Compound; System; Theory; Remark; Result
clean tungsten (110) surface; "reaction MoCp2H2 → MoH(C5H5)2* + H* (MoCp2H2 = bis(cyclopentadienyl)dihydridomolybdenum) at a full inhibitor layer of acetic acid (bound by AcOH → C2H3O2* + ½ H2; 7.4 per nm²), 1.48 nm² cell, gas at 10 Pa"; transition-state theory on rev-vdW-DF2//r2SCAN+rVV10; "not checked against measurements; from a constrained structure, not a true saddle; the final products' energy is unknown; the inhibitors move aside, over an unknown barrier; with estimated vibrations"; "log₁₀ of the net reaction rate per surface site (s⁻¹) at 150 °C, side reactions ignored -61.4; log₁₀ of the net reaction rate per surface site (s⁻¹) at 250 °C, side reactions ignored -49.9; log₁₀ of the net reaction rate per surface site (s⁻¹) at 350 °C, side reactions ignored -42.0"
amorphous HfO2 with 6.7×10¹⁴ OH/cm²; "reaction [C5H7O2]* + Hf(OtBu)4 → OtBu* + [C5H7O2]Hf(OtBu)3* (Hf(OtBu)4 = tetrakis(tert-butoxo)hafnium) at a full inhibitor layer of acetylacetone (enol) (bound by Hacac + OH* → C5H7O2* + H2O; 3.3 per nm²), 1.19 nm² cell, gas at 10 Pa"; transition-state theory on rev-vdW-DF2//r2SCAN+rVV10; "not checked against measurements; a higher saddle may lie on the way; a product has no bond to the surface, and might desorb; an unconfirmed saddle; crowded by its periodic images; one patch of a glass that a learned potential made; with estimated vibrations"; "log₁₀ of the net reaction rate per surface site (s⁻¹) at 150 °C, side reactions ignored -41.5; log₁₀ of the net reaction rate per surface site (s⁻¹) at 250 °C, side reactions ignored -35.1; log₁₀ of the net reaction rate per surface site (s⁻¹) at 350 °C, side reactions ignored -30.8"
methyl-terminated amorphous SiO2 with residual OH (2.8 Si-CH3 and 1.4 OH per nm²), a model of SiOCH; reaction O-H* + Hf(MeCp)2Me(OMe) → O-Hf(MeCp)2Me* + MeOH (Hf(MeCp)2Me(OMe) = methoxo(methyl)bis(methylcyclopentadienyl)hafnium), 1.45 nm² cell, gas at 10 Pa; transition-state theory on HSE06-D3(BJ)//r2SCAN+rVV10; "r2SCAN+rVV10 missed its lab check on sticking probabilities; one patch of a glass that a learned potential made; the slab may have a lower form"; "log₁₀ of the net reaction rate per surface site (s⁻¹) at 150 °C, side reactions ignored 2.8; log₁₀ of the net reaction rate per surface site (s⁻¹) at 250 °C, side reactions ignored 1.4; log₁₀ of the net reaction rate per surface site (s⁻¹) at 350 °C, side reactions ignored 0.5; log₁₀ of the net reaction rate per surface site (s⁻¹) at 450 °C, side reactions ignored -0.2"
clean ruthenium (0001) surface; "reaction Ru(chd)(CO)3 → Ru(chd)(CO)3* (between the inhibitors; Ru(chd)(CO)3 = tricarbonyl(1,3-cyclohexadiene)ruthenium) at a full inhibitor layer of 3-hexyne (bound by hexyne → C6H9* + ½ H2; 3.2 per nm²), less one molecule per cell,, 1.57 nm² cell, gas at 10 Pa"; transition-state theory on rev-vdW-DF2//r2SCAN+rVV10; "not checked against measurements; from a constrained structure, not a true saddle; other bonds change too; the inhibitors move aside, over an unknown barrier; the top may be a constrained point on the way into the layer; with estimated vibrations"; "log₁₀ of the net reaction rate per surface site (s⁻¹) at 150 °C, side reactions ignored -6.2; log₁₀ of the net reaction rate per surface site (s⁻¹) at 250 °C, side reactions ignored -5.7; log₁₀ of the net reaction rate per surface site (s⁻¹) at 350 °C, side reactions ignored -5.3"
clean C54-TiSi2(001); "reaction [CH3O]* + Ru(tmm)(CO)3 → [CH3O]Ru(tmm)(CO)2* + CO (Ru(tmm)(CO)3 = tricarbonyl(trimethylenemethane)ruthenium) at a full inhibitor layer of trimethoxy(propyl)silane (bound by Si(nPr)(OMe)3 → SiC5H13O2* + CH3O*; 1.3 per nm²), 1.57 nm² cell, gas at 10 Pa"; transition-state theory on rev-vdW-DF2//r2SCAN+rVV10; "not checked against measurements; a higher saddle may lie on the way; a spectator ligand has slipped on or left its metal; an unconfirmed saddle; other bonds change too; the by-product is still bonded; the separated products may be too high; the slab has a lower form; with estimated vibrations"; "log₁₀ of the net reaction rate per surface site (s⁻¹) at 150 °C, side reactions ignored -14.6; log₁₀ of the net reaction rate per surface site (s⁻¹) at 250 °C, side reactions ignored -11.7; log₁₀ of the net reaction rate per surface site (s⁻¹) at 350 °C, side reactions ignored -9.8"
clean molybdenum (110) surface; "reaction MoCl5 → MoCl4* + Cl* at a full inhibitor layer of butanethiol (bound by BuSH → C4H9S* + ½ H2; 5.9 per nm²), 1.54 nm² cell, gas at 10 Pa"; transition-state theory on r2SCAN+rVV10; "not checked against measurements; each molecule is taken to wait as the bound ion; from a constrained structure, not a true saddle; the adsorbed precursor is ionized, so this holds only at about one per cell; the inhibitors move aside, over an unknown barrier; the product can fall back, so it assumes a further step that takes 1 s; the top may be a constrained point on the way into the layer; with estimated vibrations"; "log₁₀ of the net reaction rate per surface site (s⁻¹) at 250 °C, side reactions ignored -3.9; log₁₀ of the net reaction rate per surface site (s⁻¹) at 400 °C, side reactions ignored -3.7; log₁₀ of the net reaction rate per surface site (s⁻¹) at 550 °C, side reactions ignored -5.6"
amorphous Al2O3 with 7.2×10¹⁴ OH/cm²; "reaction Ru(C6H6)(chd) → Ru(C6H6)* + chd (with further changes of bonds; Ru(C6H6)(chd) = (benzene)(1,3-cyclohexadiene)ruthenium), 1.11 nm² cell, gas at 10 Pa"; transition-state theory on r2SCAN+rVV10; "this method missed its lab check on sticking probabilities; a lower path may exist; crowded by its periodic images; includes a surface proton's move; one patch of a glass that a learned potential made; other bonds change too; the slab has a lower form; with estimated vibrations"; "log₁₀ of the net reaction rate per surface site (s⁻¹) at 150 °C, side reactions ignored -16.2; log₁₀ of the net reaction rate per surface site (s⁻¹) at 250 °C, side reactions ignored -13.6; log₁₀ of the net reaction rate per surface site (s⁻¹) at 350 °C, side reactions ignored -11.8; log₁₀ of the net reaction rate per surface site (s⁻¹) at 450 °C, side reactions ignored -10.5"
amorphous Si3N4, surface groups: 4.3 NH2/nm² + 4.3 NH/nm²; "reaction [C5H7O2]* + Ru(EtCp)(dmpd) → dmpd* + [C5H7O2]Ru(EtCp) (Ru(EtCp)(dmpd) = (2,4-dimethylpentadienyl)(ethylcyclopentadienyl)ruthenium) at a full inhibitor layer of acetylacetone (enol) (bound by Hacac + NH2* → C5H7O2* + NH3; 3.4 per nm²), 1.16 nm² cell, gas at 10 Pa"; transition-state theory on HSE06-D3(BJ)//r2SCAN+rVV10; "not checked against measurements; a structure isn't fully relaxed; from a constrained structure, not a true saddle; its edge-sharing tetrahedra may be unusually reactive; one patch of a glass that a learned potential made; the final products' energy is unknown; the slab has a lower form; with estimated vibrations"; "log₁₀ of the net reaction rate per surface site (s⁻¹) at 150 °C, side reactions ignored -94.4; log₁₀ of the net reaction rate per surface site (s⁻¹) at 250 °C, side reactions ignored -76.5; log₁₀ of the net reaction rate per surface site (s⁻¹) at 350 °C, side reactions ignored -64.3"
bare Cu(111); "reaction RuCp2 → C10H9Ru* + H* (by C-H scission; RuCp2 = bis(cyclopentadienyl)ruthenium) at a full inhibitor layer of 3-hexyne (bound by hexyne → C6H9* + ½ H2; 2.7 per nm²), less one molecule per cell,, 1.48 nm² cell, gas at 10 Pa"; transition-state theory on optB88-vdW//r2SCAN+rVV10; "not checked against measurements; an unconfirmed saddle; assumes that the H is carried off; the inhibitors move aside, over an unknown barrier; with estimated vibrations"; "log₁₀ of the net reaction rate per surface site (s⁻¹) at 150 °C, side reactions ignored -5.3; log₁₀ of the net reaction rate per surface site (s⁻¹) at 250 °C, side reactions ignored -4.2; log₁₀ of the net reaction rate per surface site (s⁻¹) at 350 °C, side reactions ignored -3.5"
amorphous Ta2O5 with 4.7×10¹⁴ OH/cm²; "reaction Ru(tmm)(CO)3 → Ru(tmm)(CO)2* + CO (Ru(tmm)(CO)3 = tricarbonyl(trimethylenemethane)ruthenium) at a full inhibitor layer of aniline (bound by aniline + OH* → C6H6N* + H2O; 3.9 per nm²), less one molecule per cell,, 1.27 nm² cell, gas at 10 Pa"; transition-state theory on HSE06-D3(BJ)//r2SCAN+rVV10; "not checked against measurements; one patch of a glass that a learned potential made; the slab has a lower form; with estimated vibrations"; "log₁₀ of the net reaction rate per surface site (s⁻¹) at 150 °C, side reactions ignored -18.2; log₁₀ of the net reaction rate per surface site (s⁻¹) at 250 °C, side reactions ignored -14.9; log₁₀ of the net reaction rate per surface site (s⁻¹) at 350 °C, side reactions ignored -12.6"